{"compound": "hexagonal MgBaBO₃F", "space_group": "P6̄, hexagonal", "method": "RPA@r²SCAN", "E_f [eV/atom]": -3.24}
{"compound": "orthorhombic Zn₂CdCaSe₄", "space_group": "Pmm2, orthorhombic", "method": "PET-OMat-S (machine-learned potential)", "E_f [eV/atom]": -0.92}
{"compound": "Pd5SnGe", "space_group": "P4/mmm", "method": "optB88-vdW", "E_f [eV/atom]": -0.48}
{"compound": "tetragonal WP", "space_group": "I4₁md, tetragonal", "method": "HSE06", "remark": "doubtful: it includes the strain energy of another functional's geometry", "E_f [eV/atom]": -0.40}